Simulation summary

compound, system, functional, remark, d_min(O_ads-Ge_surf) [angstrom], d_min(O_ads-Si_surf) [angstrom], largest Δr(Ru–O) upon adsorption [angstrom]
"RuO4 adsorbed on a bare Si0.5Ge0.5(100) slab, p(2×2), dimers buckled", 0.82 intact molecules per nm², r2SCAN+rVV10, "not fully relaxed; partly dissociated, with a bond stretched by over 18%; the gap nearly closes, so it's sensitive to the cell and method; one random arrangement of the alloy; at best metastable, as a reacted form is lower in r2SCAN+rVV10", 1.83, 1.63, 0.332